DFT results

Sn2In3PtSr3 in P-62m, #189 by r2SCAN -> length of lattice vector a 7.819 Å, unit-cell parameter c 4.728 Å, density 6.898 g cm⁻³, average distance from each atom to its closest neighbor 3.059 Å, average distance between In and its 6 nearest neighbours 3.055 Å
D019 Co3W in P63/mmc, #194, Sb incorporated on the Co sublattice, 1 in every 18 substituted by r2SCAN -> length of lattice vector a 5.120 Å, unit-cell parameter c 4.175 Å, average bond length at the dopant site (12 nearest neighbors) 2.638 Å, change in average atomic volume 3.866 %
KB2TaO6 in Pmn21, N substituting for O (site 2 of 4), 1 in 24 by r2SCAN -> length of lattice vector a 7.404 Å, cell parameter along the b axis 3.889 Å, unit-cell parameter c 9.256 Å, average bond length at the dopant site (2 nearest neighbors) 2.043 Å, change in average atomic volume -1.180 %
In5CuS4Se4 in P-42m, #111 by r2SCAN -> length of lattice vector a 5.714 Å, unit-cell parameter c 11.35 Å
tetragonal silver indium selenide, Ti incorporated on the In sublattice, 1 in every 8 substituted by r2SCAN -> length of lattice vector a 6.125 Å, unit-cell parameter c 11.86 Å, average bond length at the dopant site (4 nearest neighbors) 2.480 Å, change in average atomic volume -0.912 %
LuYLa2O6 in P21/c, #14, S incorporated on the O sublattice (site 2 of 3), x_S = 4.17% by HSE06 -> length of lattice vector a 5.897 Å, cell parameter along the b axis 6.130 Å, unit-cell parameter c 10.33 Å, average bond length at the dopant site (3 nearest neighbors) 2.589 Å, change in average atomic volume 2.699 %
SnGe2Si9 in Cm, #8 by r2SCAN -> length of lattice vector a 17.18 Å, cell parameter along the b axis 3.938 Å, unit-cell parameter c 7.875 Å
YNbO4 in P2/c by HSE06 -> length of lattice vector a 5.095 Å, cell parameter along the b axis 5.434 Å, unit-cell parameter c 5.294 Å, density 5.599 g cm⁻³, average distance from each atom to its closest neighbor 1.959 Å, conventional unit cell angle β 95.97 degrees [measured: YNbO4 (β-fergusonite, C2/c): density = 5.57 g/cm³ (calculated from cell)]
Co3NbTi2 in Imma, #74 by r2SCAN -> length of lattice vector a 4.068 Å, cell parameter along the b axis 6.570 Å, unit-cell parameter c 11.75 Å
Ga7Te10 in R32, #155, Zr incorporated on the Ga sublattice (site 1 of 3), 1 in every 14 substituted by r2SCAN -> length of lattice vector a 14.75 Å, unit-cell parameter c 18.01 Å, average bond length at the dopant site (4 nearest neighbors) 2.839 Å, change in average atomic volume 2.203 %
Ba5P4 in Cmce, #64, K incorporated on the Ba sublattice (14-fold site), 1 in every 20 substituted by r2SCAN -> length of lattice vector a 16.62 Å, cell parameter along the b axis 8.368 Å, unit-cell parameter c 8.450 Å, average bond length at the dopant site (14 nearest neighbors) 3.737 Å, change in average atomic volume -0.742 %
full-Heusler GaCo2Fe, Zn incorporated on the Fe sublattice, 1 in every 8 substituted by PBEsol -> length of lattice vector a 5.636 Å, average bond length at the dopant site (8 nearest neighbors) 2.478 Å, change in average atomic volume -0.025 %